indium adatom on palladium (100) by r²SCAN+rVV10 (remark: this method missed its lab check on barriers; the slab's magnetism may be an artefact) -> hopping barrier along the easiest diffusion direction 0.643 eV, Ea for exchange with a surface atom 0.917 eV
isolated Ti adatom on Ta(110) under 1.5% biaxial compressive strain by r²SCAN+rVV10 (remark: not checked against measurements; functionals disagree on its spin) -> hopping barrier along the easiest diffusion direction 0.137 eV
rhodium adatom on tungsten (100) by PBEsol (remark: the same calculation in r2SCAN+rVV10 missed its lab check on barriers) -> hopping barrier along the easiest diffusion direction 1.150 eV, surface migration energy by the hopping mechanism, second easiest direction 1.289 eV, Ea for exchange with a surface atom 1.420 eV
a single P adatom on Ag(111) by PBEsol (remark: the same calculation in r2SCAN+rVV10 missed its lab check on barriers) -> hopping barrier along the easiest diffusion direction 0.141 eV
magnesium adatom on rhodium (111) by r²SCAN+rVV10 (remark: this method missed its lab check on barriers; the slab's magnetism may be an artefact) -> hopping barrier along the easiest diffusion direction 0.086 eV
single Sn adatom on bare Ti-terminated TiN(111) by r²SCAN+rVV10 (remark: this method missed its lab check on barriers; the program warned about an electronic state; the slab's magnetism may be an artefact) -> hopping barrier along the easiest diffusion direction 0.122 eV
isolated Mg atom on H–Si(111) with one H bonded to every outermost Si atom by rev-vdW-DF2 (remark: the same calculation in r2SCAN+rVV10 missed its lab check on barriers) -> hopping barrier along the easiest diffusion direction 0.007 eV
isolated Co adatom on Pt(111) under 3% biaxial compressive strain by r²SCAN+rVV10 (remark: not checked against measurements) -> hopping barrier along the easiest diffusion direction 0.176 eV
isolated Co adatom on Cu(100) whose top layer contains Ge at a fraction of 1/4 by RPBE (remark: not checked against measurements; the adatom is metastable, as it's lower once it enters or rearranges the surface; the added element's arrangement is assumed) -> hopping barrier along the easiest diffusion direction 0.705 eV, Ea for exchange with a surface atom 0.182 eV
a single Si adatom on Au(100) by PBEsol (remark: the same calculation in r2SCAN+rVV10 missed its lab check on barriers) -> hopping barrier along the easiest diffusion direction 1.142 eV
single Ag adatom on 1L-WS2 by PBEsol (remark: the same calculation in r2SCAN+rVV10 missed its lab check on barriers) -> hopping barrier along the easiest diffusion direction 0.068 eV
isolated Co atom adsorbed on Ir(111) covered by two pseudomorphic Pt overlayers by r²SCAN+rVV10 (remark: not checked against measurements; the added element's arrangement is assumed) -> hopping barrier along the easiest diffusion direction 0.159 eV
a single W adatom on two layers of pseudomorphic Rh on Ru(0001) by PBEsol (remark: not checked against measurements; the added element's arrangement is assumed) -> hopping barrier along the easiest diffusion direction 0.528 eV
lead adatom on hafnium (0001) by RPBE (remark: the same calculation in r2SCAN+rVV10 missed its lab check on barriers; the slab's magnetism may be an artefact) -> hopping barrier along the easiest diffusion direction 0.123 eV
single Ge adatom on bare W-terminated WC(0001) by RPBE (remark: the same calculation in r2SCAN+rVV10 missed its lab check on barriers) -> hopping barrier along the easiest diffusion direction 0.336 eV
single Na atom adsorbed on the bare (-111) surface of monoclinic ZrO2 by PBEsol (remark: the same calculation in r2SCAN+rVV10 missed its lab check on barriers) -> hopping barrier along the easiest diffusion direction 0.452 eV, surface migration energy by the hopping mechanism, second easiest direction 0.517 eV
a single W adatom on graphene under 1.5% of biaxial tension by PBEsol (remark: the same calculation in r2SCAN+rVV10 missed its lab check on barriers; assumes that the spin changes freely along the path; functionals disagree on its spin) -> hopping barrier along the easiest diffusion direction 0.397 eV
Sn/1T-PtSe2 monolayer (single adatom) by PBEsol (remark: the same calculation in r2SCAN+rVV10 missed its lab check on barriers) -> hopping barrier along the easiest diffusion direction 0.202 eV
isolated Ti adatom on Al(111) under 3% biaxial compressive strain by PBEsol (remark: not checked against measurements; functionals disagree on its spin) -> hopping barrier along the easiest diffusion direction 0.234 eV
isolated Cr adatom on the bare InP(110) surface by r²SCAN+rVV10 (remark: this method missed its lab check on barriers; the adatom is metastable, as it's lower once it enters or rearranges the surface; it may sink or react before it hops; it lies within the top layers, so is no ordinary adatom) -> hopping barrier along the easiest diffusion direction 0.378 eV
zirconium adatom on rhenium (0001) by RPBE (remark: the same calculation in r2SCAN+rVV10 missed its lab check on barriers) -> hopping barrier along the easiest diffusion direction 0.212 eV
a single Si adatom on bare RuAl(110) by r²SCAN+rVV10 (remark: this method missed its lab check on barriers; the program warned about an electronic state; the slab's magnetism may be an artefact) -> hopping barrier along the easiest diffusion direction 1.369 eV
a single N adatom on Os(0001) by PBEsol (remark: the same calculation in r2SCAN+rVV10 missed its lab check on barriers) -> hopping barrier along the easiest diffusion direction 1.025 eV
a single Y adatom on monolayer MoTe2 by HSE06//r²SCAN+rVV10 (remark: the same calculation in r2SCAN+rVV10 missed its lab check on barriers) -> hopping barrier along the easiest diffusion direction 0.214 eV